orthorhombic Cr-Fe-Pt-Ni compound CrFePtNi (space group Pmm2, #25), (100) plane strained biaxially by -0.75% by PBEsol -> DOS near EF (about ±0.4 eV) 0.950 states/eV per atom, highest spin moment of any atom 2.414 μB, E(ε) − E(0) 2.097 meV/atom, mean biaxial stress (tension positive) -3.699 GPa
tetragonal Nb-Mo-Ru compound Nb₂MoRu₉ (space group P4/mmm, #123) by WC -> DOS near EF (about ±0.4 eV) 1.040 states/eV per atom